Simulation summary

We ran HISS on near-interfacial V_O in a stack of nitrided SiO2 on the polar basal planes of 4H-SiC (depth 5.5 Å in a-SiO2 from interface 1, Si-face 4H-SiC(0001)/nitrided SiO2, site bound to 2 Si) (remark: one site in one model; one charge is only metastable; not converged with the cell's size; the same calculation in HSE06 missed its lab check) and found that its (+1/0) charge transition level above the VBM of 4H-SiC is -0.22 eV.